Calculated properties

When ZnGa2Se4 in P-42m is calculated with HSE06, the calculated band gap is 2.18 eV. Experiment gives ZnGa2Se4 (phase not stated) a band gap of 2.2 eV (298 K, approximate; structure uncertain).
When HfNbCr4 in F-43m, #216 is calculated with HSE06, the calculated band gap is 0.00 eV.